[transition-state theory on HSE06-D3(BJ)//r²SCAN+rVV10] hydrogen-terminated silicon (111) with one Si-H bond per top-layer atom, etch step (*Si)GeH2(OH) + HCl(g) → *SiH + GeH2Cl(OH)(g) (HCl breaking the last Ge-Si back bond), 1.15 nm² cell (remark: r2SCAN+rVV10 missed its lab check on barriers): base-10 logarithm of the reaction rate in s⁻¹ per unoccupied site, starting from the gaseous reactant at 1 Torr and 25 °C = -20.7, base-10 logarithm of the reaction rate in s⁻¹ per unoccupied site, starting from the gaseous reactant at 1 Torr and 250 °C = -10.7, base-10 logarithm of the reaction rate in s⁻¹ per unoccupied site, starting from the gaseous reactant at 1 Torr and 600 °C = -5.3, log10 of the rate constant in s⁻¹ for passage from the adsorbed state through the TS at 25 °C = -17.8, log10 of the rate constant in s⁻¹ for passage from the adsorbed state through the TS at 250 °C = -4.9, log10 of the rate constant in s⁻¹ for passage from the adsorbed state through the TS at 600 °C = 1.9
[transition-state theory on RPBE//r²SCAN+rVV10] low-cristobalite SiO₂(101) with 4.9 F per nm², ligand transfer F* + Hhfac → hfac* + HF, which hands hfac to a top Si atom (originally bonded to 3 O and 1 F), 1.63 nm² cell (remark: r2SCAN+rVV10 missed its lab check on barriers; the products lie above the transition state): log10 of the rate per vacant site in s⁻¹ for barrier crossing from the gas phase, 1 Torr and 150 °C = -26.3, log10 of the rate per vacant site in s⁻¹ for barrier crossing from the gas phase, 1 Torr and 250 °C = -21.5, log10 of the rate per vacant site in s⁻¹ for barrier crossing from the gas phase, 1 Torr and 350 °C = -18.2
[transition-state theory on r²SCAN+rVV10] H-terminated Si₀.₅Ge₀.₅(001)-(2×1) at the in-plane lattice parameter of Si (−2.0% strain), reaction SiH4(g) + H* → SiH3* + H2(g) (exchange with a surface group; the molecule's Si atom gives one of its own H atoms to the leaving group, and takes the surface's) at a surface Si atom, 2.36 nm² cell (remark: not checked against measurements; one random arrangement of the alloy): log₁₀ of the rate of crossing the barrier from the gas, per free site, in s⁻¹, at p = 1 Torr and T = 400 °C = -11.0, log₁₀ of the rate of crossing the barrier from the gas, per free site, in s⁻¹, at p = 1 Torr and T = 600 °C = -7.1, log₁₀ of the rate of crossing the barrier from the gas, per free site, in s⁻¹, at p = 1 Torr and T = 800 °C = -4.6, log₁₀ of the rate of crossing the barrier from the gas, per free site, in s⁻¹, at p = 1 Torr and T = 1000 °C = -2.9